Computed values

crystal & symmetry & theory & result \\
\hline
Mn$_2$As & P4/nmm & r2SCAN & single-axis rms displacement u$_{rms}$ (Mn, 0 K) 0.048 angstrom; single-axis rms displacement u$_{rms}$ (As, 0 K) 0.041 angstrom \\
In$_4$Te$_3$ & Pnnm & r2SCAN+rVV10 & single-axis rms displacement u$_{rms}$ (In, 0 K) 0.048 angstrom; single-axis rms displacement u$_{rms}$ (Te, 0 K) 0.043 angstrom \\
gurimite (Ba$_3$V$_2$O$_8$) & - & r2SCAN & single-axis rms displacement u$_{rms}$ (Ba, 0 K) 0.040 angstrom; single-axis rms displacement u$_{rms}$ (V, 0 K) 0.039 angstrom; single-axis rms displacement u$_{rms}$ (O, 0 K) 0.068 angstrom \\
NaSnN & P63mc & r2SCAN+rVV10 & single-axis rms displacement u$_{rms}$ (Na, 0 K) 0.065 angstrom; single-axis rms displacement u$_{rms}$ (Sn, 0 K) 0.035 angstrom; single-axis rms displacement u$_{rms}$ (N, 0 K) 0.057 angstrom \\
SrMg$_2$(AsO$_4$)$_2$ & P$\bar{1}$ & r2SCAN & single-axis rms displacement u$_{rms}$ (Sr, 0 K) 0.042 angstrom; single-axis rms displacement u$_{rms}$ (Mg, 0 K) 0.052 angstrom; single-axis rms displacement u$_{rms}$ (As, 0 K) 0.036 angstrom; single-axis rms displacement u$_{rms}$ (O, 0 K) 0.059 angstrom \\
K$_2$C$_2$O$_4$ & Pbam & r2SCAN & single-axis rms displacement u$_{rms}$ (K, 0 K) 0.062 angstrom; single-axis rms displacement u$_{rms}$ (C, 0 K) 0.059 angstrom; single-axis rms displacement u$_{rms}$ (O, 0 K) 0.073 angstrom \\
Al2WO6 & P-31m & r2SCAN & single-axis rms displacement u$_{rms}$ (Al, 0 K) 0.042 angstrom; single-axis rms displacement u$_{rms}$ (W, 0 K) 0.023 angstrom; single-axis rms displacement u$_{rms}$ (O, 0 K) 0.048 angstrom \\
Na$_3$AgO$_2$ & Ibam & r2SCAN & single-axis rms displacement u$_{rms}$ (Na, 0 K) 0.063 angstrom; single-axis rms displacement u$_{rms}$ (Ag, 0 K) 0.040 angstrom; single-axis rms displacement u$_{rms}$ (O, 0 K) 0.062 angstrom \\
double perovskite Ca$_2$MgWO$_6$ & - & r2SCAN & single-axis rms displacement u$_{rms}$ (Ca, 0 K) 0.049 angstrom; single-axis rms displacement u$_{rms}$ (Mg, 0 K) 0.048 angstrom; single-axis rms displacement u$_{rms}$ (W, 0 K) 0.026 angstrom; single-axis rms displacement u$_{rms}$ (O, 0 K) 0.056 angstrom \\
SrHg$_2$O$_2$Cl$_2$ & P2$_1$/c & r2SCAN & single-axis rms displacement u$_{rms}$ (Sr, 0 K) 0.045 angstrom; single-axis rms displacement u$_{rms}$ (Hg, 0 K) 0.037 angstrom; single-axis rms displacement u$_{rms}$ (O, 0 K) 0.059 angstrom; single-axis rms displacement u$_{rms}$ (Cl, 0 K) 0.063 angstrom \\
Ca$_3$LaRhO$_6$ & R$\bar{3}$c & r2SCAN & single-axis rms displacement u$_{rms}$ (Ca, 0 K) 0.050 angstrom; single-axis rms displacement u$_{rms}$ (La, 0 K) 0.035 angstrom; single-axis rms displacement u$_{rms}$ (Rh, 0 K) 0.031 angstrom; single-axis rms displacement u$_{rms}$ (O, 0 K) 0.060 angstrom \\
HfV4S8 & P63/mmc & r2SCAN & single-axis rms displacement u$_{rms}$ (Hf, 0 K) 0.032 angstrom; single-axis rms displacement u$_{rms}$ (V, 0 K) 0.039 angstrom; single-axis rms displacement u$_{rms}$ (S, 0 K) 0.047 angstrom \\
Ag$_2$ZnIn$_2$S$_5$ & Cm & r2SCAN & single-axis rms displacement u$_{rms}$ (Ag, 0 K) 0.056 angstrom; single-axis rms displacement u$_{rms}$ (Zn, 0 K) 0.051 angstrom; single-axis rms displacement u$_{rms}$ (In, 0 K) 0.043 angstrom; single-axis rms displacement u$_{rms}$ (S, 0 K) 0.054 angstrom \\
olivine Fe$_2$GeS$_4$ & - & r2SCAN & single-axis rms displacement u$_{rms}$ (Fe, 0 K) 0.050 angstrom; single-axis rms displacement u$_{rms}$ (Ge, 0 K) 0.041 angstrom; single-axis rms displacement u$_{rms}$ (S, 0 K) 0.051 angstrom \\
Sr$_2$Fe$_2$OS$_2$F$_2$ & I4/mmm & r2SCAN & single-axis rms displacement u$_{rms}$ (Sr, 0 K) 0.042 angstrom; single-axis rms displacement u$_{rms}$ (Fe, 0 K) 0.049 angstrom; single-axis rms displacement u$_{rms}$ (O, 0 K) 0.064 angstrom; single-axis rms displacement u$_{rms}$ (S, 0 K) 0.053 angstrom; single-axis rms displacement u$_{rms}$ (F, 0 K) 0.061 angstrom \\
Na$_3$SmBr$_6$ & R$\bar{3}$ & r2SCAN+rVV10 & single-axis rms displacement u$_{rms}$ (Na, 0 K) 0.077 angstrom; single-axis rms displacement u$_{rms}$ (Sm, 0 K) 0.041 angstrom; single-axis rms displacement u$_{rms}$ (Br, 0 K) 0.057 angstrom \\
PuH$_2$CP$_2$O$_6$ & C2/m & r2SCAN & single-axis rms displacement u$_{rms}$ (Pu, 0 K) 0.028 angstrom; single-axis rms displacement u$_{rms}$ (H, 0 K) 0.134 angstrom; single-axis rms displacement u$_{rms}$ (C, 0 K) 0.058 angstrom; single-axis rms displacement u$_{rms}$ (P, 0 K) 0.041 angstrom; single-axis rms displacement u$_{rms}$ (O, 0 K) 0.059 angstrom \\
Ba$_2$HOAt & C2/m & r2SCAN+rVV10 & single-axis rms displacement u$_{rms}$ (Ba, 0 K) 0.041 angstrom; single-axis rms displacement u$_{rms}$ (O, 0 K) 0.066 angstrom; single-axis rms displacement u$_{rms}$ (H, 0 K) 0.149 angstrom; single-axis rms displacement u$_{rms}$ (At, 0 K) 0.043 angstrom \\
Ba2Zn2Sb2O & P63/mmc & r2SCAN+rVV10 & single-axis rms displacement u$_{rms}$ (Ba, 0 K) 0.039 angstrom; single-axis rms displacement u$_{rms}$ (Zn, 0 K) 0.046 angstrom; single-axis rms displacement u$_{rms}$ (Sb, 0 K) 0.038 angstrom; single-axis rms displacement u$_{rms}$ (O, 0 K) 0.061 angstrom \\
Y$_2$FeRuO$_7$ & Imma & r2SCAN+U & single-axis rms displacement u$_{rms}$ (Y, 0 K) 0.039 angstrom; single-axis rms displacement u$_{rms}$ (Fe, 0 K) 0.038 angstrom; single-axis rms displacement u$_{rms}$ (Ru, 0 K) 0.030 angstrom; single-axis rms displacement u$_{rms}$ (O, 0 K) 0.055 angstrom \\
Zr2Fe & I4/mcm & r2SCAN & single-axis rms displacement u$_{rms}$ (Zr, 0 K) 0.041 angstrom; single-axis rms displacement u$_{rms}$ (Fe, 0 K) 0.047 angstrom \\
ordered Ga$_{0.25}$Al$_{0.75}$As & P$\bar{4}$3m & r2SCAN & single-axis rms displacement u$_{rms}$ (Ga, 0 K) 0.043 angstrom; single-axis rms displacement u$_{rms}$ (Al, 0 K) 0.051 angstrom; single-axis rms displacement u$_{rms}$ (As, 0 K) 0.041 angstrom \\
Ca3Cr2Si3O12 & Ia-3d & r2SCAN+U & single-axis rms displacement u$_{rms}$ (Ca, 0 K) 0.045 angstrom; single-axis rms displacement u$_{rms}$ (Cr, 0 K) 0.035 angstrom; single-axis rms displacement u$_{rms}$ (Si, 0 K) 0.039 angstrom; single-axis rms displacement u$_{rms}$ (O, 0 K) 0.051 angstrom \\
PbSbF$_7$ & P$\bar{1}$ & r2SCAN+rVV10 & single-axis rms displacement u$_{rms}$ (Pb, 0 K) 0.039 angstrom; single-axis rms displacement u$_{rms}$ (Sb, 0 K) 0.035 angstrom; single-axis rms displacement u$_{rms}$ (F, 0 K) 0.067 angstrom \\
AgIn3As2Se2 & P-4m2 & r2SCAN+rVV10 & single-axis rms displacement u$_{rms}$ (Ag, 0 K) 0.059 angstrom; single-axis rms displacement u$_{rms}$ (In, 0 K) 0.043 angstrom; single-axis rms displacement u$_{rms}$ (As, 0 K) 0.043 angstrom; single-axis rms displacement u$_{rms}$ (Se, 0 K) 0.047 angstrom \\
Ba2GeO4 & P21/c & r2SCAN & single-axis rms displacement u$_{rms}$ (Ba, 0 K) 0.039 angstrom; single-axis rms displacement u$_{rms}$ (Ge, 0 K) 0.037 angstrom; single-axis rms displacement u$_{rms}$ (O, 0 K) 0.067 angstrom \\
NaBaP & P$\bar{6}$2m & r2SCAN+rVV10 & single-axis rms displacement u$_{rms}$ (Na, 0 K) 0.071 angstrom; single-axis rms displacement u$_{rms}$ (Ba, 0 K) 0.041 angstrom; single-axis rms displacement u$_{rms}$ (P, 0 K) 0.057 angstrom \\
Ca$_3$CoRhO$_6$ & P$\bar{1}$ & r2SCAN+U & single-axis rms displacement u$_{rms}$ (Ca, 0 K) 0.047 angstrom; single-axis rms displacement u$_{rms}$ (Co, 0 K) 0.047 angstrom; single-axis rms displacement u$_{rms}$ (Rh, 0 K) 0.030 angstrom; single-axis rms displacement u$_{rms}$ (O, 0 K) 0.059 angstrom \\
BaBAsS$_4$ & Pnma & r2SCAN+rVV10 & single-axis rms displacement u$_{rms}$ (Ba, 0 K) 0.043 angstrom; single-axis rms displacement u$_{rms}$ (B, 0 K) 0.062 angstrom; single-axis rms displacement u$_{rms}$ (As, 0 K) 0.047 angstrom; single-axis rms displacement u$_{rms}$ (S, 0 K) 0.059 angstrom \\
MgTa$_2$O$_6$ & P321 & r2SCAN & single-axis rms displacement u$_{rms}$ (Mg, 0 K) 0.048 angstrom; single-axis rms displacement u$_{rms}$ (Ta, 0 K) 0.026 angstrom; single-axis rms displacement u$_{rms}$ (O, 0 K) 0.052 angstrom \\
double perovskite Sr$_2$ScTaO$_6$ & P2$_1$/c & r2SCAN & single-axis rms displacement u$_{rms}$ (Sr, 0 K) 0.041 angstrom; single-axis rms displacement u$_{rms}$ (Sc, 0 K) 0.038 angstrom; single-axis rms displacement u$_{rms}$ (Ta, 0 K) 0.026 angstrom; single-axis rms displacement u$_{rms}$ (O, 0 K) 0.059 angstrom \\
AgRuO$_4$ & I4$_1$/a & r2SCAN & single-axis rms displacement u$_{rms}$ (Ag, 0 K) 0.047 angstrom; single-axis rms displacement u$_{rms}$ (Ru, 0 K) 0.040 angstrom; single-axis rms displacement u$_{rms}$ (O, 0 K) 0.067 angstrom \\